| formula | space group | system | theory | remark | result |
|---|---|---|---|---|---|
| 4H-SiC | - | Ti–N complex (Ti_Si–N_i), in its lowest form at each charge | DD-r²SCAN | the spin is unsure; not checked against measurements | lowest principal value of the elastic dipole (positive if it expands the crystal) (charge +1, Fermi level at the valence band top) 13.6 eV; middle principal value of the elastic dipole (positive if it expands the crystal) (charge +1, Fermi level at the valence band top) 15.9 eV; highest principal value of the elastic dipole (positive if it expands the crystal) (charge +1, Fermi level at the valence band top) 30.8 eV |
| amorphous ternary oxide containing indium and gallium in a mole ratio of 1 to 5 | - | O atom (bonded to 1 In and 3 Ga; to 1 In and 2 Ga without the defect; 2.46 Å from the defect) at interstitial H (charge -1; as H on metal; nearest metals Ga at 1.9 Å, In at 1.9 Å, Ga at 3.0 Å, Ga at 3.2 Å and Ga at 3.5 Å) | LAK on r²SCAN geometries | such values missed their lab check; a learned potential made the glass; usually not the lowest form at this charge | quadrupole coupling C_Q of ¹⁷O 4.35 MHz |
| diamond(100)-(2×1), with one H on each dimer atom, after adsorbing 7.9 O per nm² | - | 1.01 nm² cell | r²SCAN+rVV10 | from a provisional projection | mean O-C ICOHP (added O bonded to 1 C and 1 H) -12.20 eV; mean O-C bond order ICOBI (added O bonded to 1 C and 1 H) 0.96; mean O-H ICOHP (added O bonded to 1 C and 1 H) -9.11 eV; mean O-H bond order ICOBI (added O bonded to 1 C and 1 H) 0.71 |
| reaction Ru(acac)2(CO)2* → Ru(CH3C(O)CC(CH3)O)(acac)(CO)2* + H* on Al-terminated RuAl(100) precovered with 2.5 CH3 per nm² | - | 1.61 nm² cell, acac: acetylacetonate | optB88-vdW//rev-vdW-DF2 | the same calculation in rev-vdW-DF2 missed its lab check on clean surfaces' barriers; the barrier may be far too high, as the path may not begin at the reactant's lowest pose | activation barrier from the adsorbed reactant 1.61 eV |
| GaSb | F-43m | Cd_Ga substitutional defect at a 90° Shockley partial with Sb core, Burgers vector 1/6⟨112⟩, line along ⟨110⟩, glide plane (111), core structure: glide set, with the double-period reconstruction, one defect per 17.3 Å of line | HSE06 on r²SCAN geometries | the same calculation in r2SCAN missed its lab check in Si; includes the potential of a charged line, which depends on the cell; an electronic state is unsure | binding energy to the dislocation (positive if they attract, charge -1) 0.62 eV |
| α-quartz SiO2 | - | Ge–S complex (Ge_Si–S_O), charge -1, spin 1/2, about C1 symmetry, nucleus: O with 1 Si at 1.59 Å and 1 Ge at 1.81 Å, 1.81 Å from the atom with the most spin | PBEsol on HSE06 geometries | a lower, rearranged state exists | isotropic ¹⁷O hyperfine coupling a -40.6 MHz; axial ¹⁷O hyperfine coupling b (A∥ = a + 2b) -4.87 MHz; quadrupole coupling eQVzz/h of ¹⁷O -5.37 MHz; net spin on the atom (in its Voronoi cell) 0.032 electrons |
| reaction H2O2* + Cl* → OOH* + HCl* on Ir(111) precovered with 7.8 Cl per nm² | - | 1.03 nm² cell | rev-vdW-DF2 | the barrier may be too high, as the path starts above the reactants' lowest state; the saddle has no imaginary mode on a rigid slab; the layer rearranges into a higher form than its reference, and a lower one may exist; the search may have missed a lower arrangement of the layer; the saddle is mainly another motion than the bond's breaking; a reactant or product has no intact minimum | O-H distance in the transition state (breaking bond) 1.07 Å; H-Cl distance in the transition state (forming bond) 1.71 Å; net Bader charge on the adsorbate in the transition state -0.42 e; zero-point correction to the forward barrier -0.04 eV |
| NH3 on the (211) surface of rhodium precovered with 2.8 CH2CHCH2 species per nm² | - | 1.07 nm² cell | RPBE//rev-vdW-DF2 | the same calculation in rev-vdW-DF2 missed its lab check on clean surfaces | adsorption energy (negative if bound) -0.19 eV; change in adsorption energy from the clean surface (positive if weaker) 0.52 eV |
| TaN | P-6m2 | Cr in solid solution, rich limits set by the pure elements or spontaneous vacancies, ignoring other compounds | r²SCAN | not checked against measurements | equilibrium activation energy of diffusion as an interstitial, from its most stable site (Ta-rich) 10.41 eV; equilibrium activation energy of diffusion as an interstitial, from its most stable site (N-rich) 13.07 eV |
| reaction Rh(CH2CHCH2)(CO)2* → Rh(CH2CHCH)(CO)2* + H* on Si-terminated MnP-type RhSi(011) (axes b < a < c) precovered with 3.8 CH2CHCH2 per nm² | - | 1.58 nm² cell | harmonic transition-state theory on r²SCAN+rVV10//rev-vdW-DF2 | the same calculation in rev-vdW-DF2 missed its lab check on clean surfaces' barriers; the layer has a lower arrangement that the search missed; the barrier may be far too high, as the path may not begin at the reactant's lowest pose; the barrier may be too low, as DFT didn't follow the whole path; any barrier to entering the layer is left out; may be too fast, as any rise to the separated fragments isn't counted | log10 of the reaction probability per collision from the gas (300 °C, if the layer doesn't block it) -0.4 |
| amorphous In-Ga-Zn oxide (In:Ga:Zn = 10:1:1) | - | O atom (bonded to 3 In and 1 Ga; 2.65 Å from the defect) at interstitial H (charge -1; as H on metal; nearest metals Zn at 1.9 Å, Ga at 2.0 Å, In at 2.1 Å, In at 3.1 Å and In at 3.1 Å) | r²SCAN | not checked against measurements; a learned potential made the glass; usually not the lowest form at this charge; without the cell's charged background, about 0.2 eV higher per unit of positive charge; with the core hole its sign may differ | initial-state O 1s binding-energy shift (relative to its element's mean in the defect-free film) 0.32 eV; initial-state O 1s binding-energy shift (relative to the same atom without the defect) -0.16 eV |
| Si2N2O/Si(001) | - | Si atom (bonded to 1 H at 1.47 Å, 1 O at 1.66 Å and 2 N at 1.70 to 1.71 Å; 2.1 Å from the defect's centre; 3.5 Å into the amorphous Si2N2O from the interface) at an N vacancy (charge 0; spin moment 1 μB; 2.7 Å into the amorphous Si2N2O from the interface) in a stack | r²SCAN ΔSCF on HSE06 geometries | atoms' shifts narrowly missed their lab check; one small model of the interface; the mean of any spin-split line; atoms move off their sites; the frozen core made Si's shifts 12% too large in test molecules | core-level Si 2p binding-energy shift (relative to the same atom without the defect) 0.03 eV |